DFT results

At the r²SCAN level, TiPd2CuAu [No. 11] shows a formation energy per atom of -0.42 eV atom⁻¹.
According to r²SCAN, TlFeS2 [C2/m] has a formation energy per atom of -0.58 eV atom⁻¹.
At the r²SCAN level, TaFe5 [No. 216] shows a formation energy per atom of -0.04 eV atom⁻¹.
According to r²SCAN, Y2Ni2Au [P4/mbm] has a formation energy per atom of -0.55 eV atom⁻¹.
At the r²SCAN level, LaZrSbO6 [No. 163] shows a formation energy per atom of -2.92 eV atom⁻¹.
According to r2SCAN+U, V4O3F9 [P1] has a formation energy per atom of -2.94 eV atom⁻¹.
According to r²SCAN, Cs2KScF6 [No. 225] has a formation energy per atom of -3.60 eV atom⁻¹.
According to r²SCAN, ZrNi4Pd [No. 216] has a formation energy per atom of -0.42 eV atom⁻¹.
At the r²SCAN level, AuSn3 [No. 139] shows a formation energy per atom of 0.01 eV atom⁻¹.
At the r2SCAN+rVV10 level, C10H17Br2N3 [No. 4] shows a formation energy per atom of -0.19 eV atom⁻¹.
At the r²SCAN level, CePdIn2 [No. 63] shows a formation energy per atom of -0.72 eV atom⁻¹.
At the r²SCAN level, Gd3Cu2CmO8 [No. 99] shows a formation energy per atom of -2.84 eV atom⁻¹.
According to r²SCAN, Sc5Mo2C7 [No. 65] has a formation energy per atom of -0.56 eV atom⁻¹.
At the r2SCAN+rVV10 level, Rb3La2BiTe6 [No. 12] shows a formation energy per atom of -1.40 eV atom⁻¹.
At the r²SCAN level, CaTi2F10 [C2] shows a formation energy per atom of -3.77 eV atom⁻¹.
At the r2SCAN+U level, Ta2WO6 [No. 136] shows a formation energy per atom of -2.67 eV atom⁻¹.
At the r²SCAN level, YFeRuB2 [No. 119] shows a formation energy per atom of -0.43 eV atom⁻¹.
At the r2SCAN+rVV10 level, LiSn2As3 [No. 9] shows a formation energy per atom of -0.26 eV atom⁻¹.
According to r²SCAN, Y4Se3S [No. 221] has a formation energy per atom of -2.05 eV atom⁻¹.
According to r²SCAN, YScMn2Si2C [Cm] has a formation energy per atom of -0.62 eV atom⁻¹.
According to r2SCAN+rVV10, KMnVTe3 [No. 11] has a formation energy per atom of -0.76 eV atom⁻¹.
According to r2SCAN+rVV10, NaLiBa2Cl6 [No. 14] has a formation energy per atom of -2.65 eV atom⁻¹.
According to r2SCAN+U, Pu2HCl8 [No. 2] has a formation energy per atom of -1.89 eV atom⁻¹.
At the r²SCAN level, Gd2B4O9 [P-1] shows a formation energy per atom of -3.07 eV atom⁻¹.